Hg_Al in α-Al2O3 (space group No. 167) (N↑ − N↓ equivalent to 1 μB at q = 0 and 0 μB at q = -1) was studied in DD-r²SCAN (remark: such values missed their lab check), where its Franck–Condon energy EFC in final charge state 0, from the ground-state geometry of initial charge state -1 equals 1.22 eV, its electron–phonon coupling strength (Huang–Rhys factor) in charge state 0, from the geometry of charge state -1 equals 41, its effective vibrational energy ħΩ of the charge 0 state along the 0/-1 configuration coordinate equals 22 meV, its Franck–Condon energy EFC in final charge state -1, from the ground-state geometry of initial charge state 0 equals 1.38 eV, its electron–phonon coupling strength (Huang–Rhys factor) in charge state -1, from the geometry of charge state 0 equals 51 and its effective vibrational energy ħΩ of the charge -1 state along the 0/-1 configuration coordinate equals 21 meV.
Within DD-r²SCAN, Ni_Ge in rutile GeO2 (space group No. 136) (N↑ − N↓ equivalent to 0 μB at q = 0 and 1 μB at q = -1) (remark: such values missed their lab check) is found to have a Franck–Condon energy EFC in final charge state 0, from the ground-state geometry of initial charge state -1 of 1.00 eV, an electron–phonon coupling strength (Huang–Rhys factor) in charge state 0, from the geometry of charge state -1 of 15, an effective vibrational energy ħΩ of the charge 0 state along the 0/-1 configuration coordinate of 62 meV, a Franck–Condon energy EFC in final charge state -1, from the ground-state geometry of initial charge state 0 of 1.07 eV, an electron–phonon coupling strength (Huang–Rhys factor) in charge state -1, from the geometry of charge state 0 of 15 and an effective vibrational energy ħΩ of the charge -1 state along the 0/-1 configuration coordinate of 63 meV.
Within HISS, Ti_La in hexagonal La2O3 (space group No. 164) (N↑ − N↓ equivalent to 1 μB at q = +2 and 0 μB at q = +1) (remark: such values missed their lab check) is found to have a Franck–Condon energy EFC in final charge state +2, from the ground-state geometry of initial charge state +1 of 1.14 eV, an electron–phonon coupling strength (Huang–Rhys factor) in charge state +2, from the geometry of charge state +1 of 40, an effective vibrational energy ħΩ of the charge +2 state along the +2/+1 configuration coordinate of 24 meV, a Franck–Condon energy EFC in final charge state +1, from the ground-state geometry of initial charge state +2 of 1.23 eV, an electron–phonon coupling strength (Huang–Rhys factor) in charge state +1, from the geometry of charge state +2 of 40 and an effective vibrational energy ħΩ of the charge +1 state along the +2/+1 configuration coordinate of 26 meV.
Vac_In-Mg_Zn in InGaZnO4 (space group No. 10) (with an ordered cation distribution, In sublattice site surrounded by 6 O at 2.19 Å on average, net spin moment 2 μB when the charge is -1 and 1 μB when it is -2) was studied in r2SCAN (remark: the same atoms are lower as another defect; from an extrapolated curve; such values missed their lab check), where its Franck–Condon energy EFC in final charge state -1, from the ground-state geometry of initial charge state -2 equals 0.34 eV and its electron–phonon coupling strength (Huang–Rhys factor) in charge state -1, from the geometry of charge state -2 equals 7.4.
Within DD-r²SCAN, Mg on B's site in h-BN (space group P63/mmc) (net spin 1 μB at charge 0 and 0 μB at charge -1) (remark: it has rearranged away from the named sites; such values missed their lab check) is found to have a Franck–Condon energy EFC in final charge state 0, from the ground-state geometry of initial charge state -1 of 0.71 eV, an electron–phonon coupling strength (Huang–Rhys factor) in charge state 0, from the geometry of charge state -1 of 14, an effective vibrational energy ħΩ of the charge 0 state along the 0/-1 configuration coordinate of 44 meV, a Franck–Condon energy EFC in final charge state -1, from the ground-state geometry of initial charge state 0 of 0.79 eV, an electron–phonon coupling strength (Huang–Rhys factor) in charge state -1, from the geometry of charge state 0 of 16 and an effective vibrational energy ħΩ of the charge -1 state along the 0/-1 configuration coordinate of 45 meV.
Tc_Ti in tetragonal SrTiO3 (space group No. 140) (N↑ − N↓ equivalent to 1 μB at q = +2 and 2 μB at q = +1) was studied in DD-r²SCAN (remark: depends on the cell's size; may include a distortion of the host itself; such values missed their lab check), where its Franck–Condon energy EFC in final charge state +2, from the ground-state geometry of initial charge state +1 equals 0.90 eV, its electron–phonon coupling strength (Huang–Rhys factor) in charge state +2, from the geometry of charge state +1 equals 23, its effective vibrational energy ħΩ of the charge +2 state along the +2/+1 configuration coordinate equals 31 meV, its Franck–Condon energy EFC in final charge state +1, from the ground-state geometry of initial charge state +2 equals 0.93 eV, its electron–phonon coupling strength (Huang–Rhys factor) in charge state +1, from the geometry of charge state +2 equals 23 and its effective vibrational energy ħΩ of the charge +1 state along the +2/+1 configuration coordinate equals 32 meV.
Within r2SCAN, H_i-Ti_Si in 4H-SiC (quasi-cubic (k) Si site, total magnetic moment 1 μB for q = 0 and 0 μB for q = -1, metastable configuration for q = 0) (remark: one charge is never the lowest (negative U); such values missed their lab check) is found to have a Franck–Condon energy EFC in final charge state 0, from the ground-state geometry of initial charge state -1 of 0.29 eV, an electron–phonon coupling strength (Huang–Rhys factor) in charge state 0, from the geometry of charge state -1 of 5.2, an effective vibrational energy ħΩ of the charge 0 state along the 0/-1 configuration coordinate of 45 meV, a Franck–Condon energy EFC in final charge state -1, from the ground-state geometry of initial charge state 0 of 0.39 eV, an electron–phonon coupling strength (Huang–Rhys factor) in charge state -1, from the geometry of charge state 0 of 6.4 and an effective vibrational energy ħΩ of the charge -1 state along the 0/-1 configuration coordinate of 53 meV.
Ni_i-In_Si in Si (N↑ − N↓ equivalent to 0 μB at q = +1 and 1 μB at q = 0) was studied in HISS (remark: a lower electronic state was found; such values missed their lab check), where its Franck–Condon energy EFC in final charge state +1, from the ground-state geometry of initial charge state 0 equals 0.17 eV, its electron–phonon coupling strength (Huang–Rhys factor) in charge state +1, from the geometry of charge state 0 equals 7.1, its effective vibrational energy ħΩ of the charge +1 state along the +1/0 configuration coordinate equals 23 meV, its Franck–Condon energy EFC in final charge state 0, from the ground-state geometry of initial charge state +1 equals 0.16 eV, its electron–phonon coupling strength (Huang–Rhys factor) in charge state 0, from the geometry of charge state +1 equals 6.9 and its effective vibrational energy ħΩ of the charge 0 state along the +1/0 configuration coordinate equals 23 meV.
Within r2SCAN, Vac_O in wurtzite BeO (space group No. 186) (N↑ − N↓ equivalent to 0 μB at q = 0 and 1 μB at q = -1) (remark: one charge is never the lowest (negative U); such values missed their lab check) is found to have a Franck–Condon energy EFC in final charge state 0, from the ground-state geometry of initial charge state -1 of 1.63 eV, an electron–phonon coupling strength (Huang–Rhys factor) in charge state 0, from the geometry of charge state -1 of 19, an effective vibrational energy ħΩ of the charge 0 state along the 0/-1 configuration coordinate of 77 meV, an effective vibrational energy ħΩ of the charge -1 state along the 0/-1 configuration coordinate of 75 meV and a luminescence band width at 0 K for capture of a hole by the defect with charge -1 of 0.90 eV.
Ir on Al's site in wurtzite AlN (space group P63mc) (net spin 2 μB at charge 0 and 3 μB at charge -1) was studied in DD-r²SCAN (remark: such values missed their lab check), where its Franck–Condon energy EFC in final charge state 0, from the ground-state geometry of initial charge state -1 equals 0.93 eV, its electron–phonon coupling strength (Huang–Rhys factor) in charge state 0, from the geometry of charge state -1 equals 41, its effective vibrational energy ħΩ of the charge 0 state along the 0/-1 configuration coordinate equals 19 meV, its Franck–Condon energy EFC in final charge state -1, from the ground-state geometry of initial charge state 0 equals 1.03 eV, its electron–phonon coupling strength (Huang–Rhys factor) in charge state -1, from the geometry of charge state 0 equals 42 and its effective vibrational energy ħΩ of the charge -1 state along the 0/-1 configuration coordinate equals 20 meV.
P on Si's site next to interstitial H in alpha-quartz SiO2 (space group P3221) (net spin 0 μB at charge 0 and 1 μB at charge -1) was studied in r2SCAN (remark: one charge is never the lowest (negative U); from an extrapolated curve; such values missed their lab check), where its Franck–Condon energy EFC in final charge state -1, from the ground-state geometry of initial charge state 0 equals 3.28 eV.
Mg on Ga's site next to Zn on Ga's site in wurtzite GaN (space group P63mc) (net spin 1 μB at charge -1 and 0 μB at charge -2) was studied in r2SCAN (remark: the pair isn't bound at some charges; such values missed their lab check), where its Franck–Condon energy EFC in final charge state -1, from the ground-state geometry of initial charge state -2 equals 0.24 eV, its electron–phonon coupling strength (Huang–Rhys factor) in charge state -1, from the geometry of charge state -2 equals 4.6, its effective vibrational energy ħΩ of the charge -1 state along the -1/-2 configuration coordinate equals 33 meV, its Franck–Condon energy EFC in final charge state -2, from the ground-state geometry of initial charge state -1 equals 0.30 eV, its electron–phonon coupling strength (Huang–Rhys factor) in charge state -2, from the geometry of charge state -1 equals 5.4 and its effective vibrational energy ħΩ of the charge -2 state along the -1/-2 configuration coordinate equals 40 meV.
H_i-In_Hf in baddeleyite-type HfO2 (M_tot = 1 μ_B at q = -1, M_tot = 0 μ_B at q = -2, metastable state at q = -1) was studied in r2SCAN (remark: one charge is never the lowest (negative U); the pair isn't bound at some charges; such values missed their lab check), where its Franck–Condon energy EFC in final charge state -1, from the ground-state geometry of initial charge state -2 equals 1.51 eV, its electron–phonon coupling strength (Huang–Rhys factor) in charge state -1, from the geometry of charge state -2 equals 47, its effective vibrational energy ħΩ of the charge -1 state along the -1/-2 configuration coordinate equals 28 meV, its Franck–Condon energy EFC in final charge state -2, from the ground-state geometry of initial charge state -1 equals 2.07 eV, its electron–phonon coupling strength (Huang–Rhys factor) in charge state -2, from the geometry of charge state -1 equals 51 and its effective vibrational energy ħΩ of the charge -2 state along the -1/-2 configuration coordinate equals 37 meV.
Vac_Zr in zircon (ZrSiO4) (M_tot = 0 μ_B at q = 0, M_tot = 1 μ_B at q = -1, metastable state at q = -1) was studied in HISS (remark: a lower electronic state was found; one charge is never the lowest (negative U); such values missed their lab check), where its Franck–Condon energy EFC in final charge state 0, from the ground-state geometry of initial charge state -1 equals 2.74 eV and its Franck–Condon energy EFC in final charge state -1, from the ground-state geometry of initial charge state 0 equals 4.18 eV.
Pd_Ti in rutile (TiO2) (N↑ − N↓ equivalent to 1 μB at q = +1 and 0 μB at q = 0) was studied in DD-r²SCAN (remark: the same atoms are lower as another defect; depends on the cell's size; from an extrapolated curve; such values missed their lab check), where its Franck–Condon energy EFC in final charge state +1, from the ground-state geometry of initial charge state 0 equals 0.96 eV and its electron–phonon coupling strength (Huang–Rhys factor) in charge state +1, from the geometry of charge state 0 equals 27.
Within HSE06, Pd_Ge in Ge (N↑ − N↓ equivalent to 0 μB at q = 0 and 1 μB at q = -1) (remark: the spin is unsure; such values missed their lab check) is found to have a Franck–Condon energy EFC in final charge state 0, from the ground-state geometry of initial charge state -1 of 0.15 eV, an electron–phonon coupling strength (Huang–Rhys factor) in charge state 0, from the geometry of charge state -1 of 18, an effective vibrational energy ħΩ of the charge 0 state along the 0/-1 configuration coordinate of 9 meV, a Franck–Condon energy EFC in final charge state -1, from the ground-state geometry of initial charge state 0 of 0.11 eV, an electron–phonon coupling strength (Huang–Rhys factor) in charge state -1, from the geometry of charge state 0 of 15 and an effective vibrational energy ħΩ of the charge -1 state along the 0/-1 configuration coordinate of 7 meV.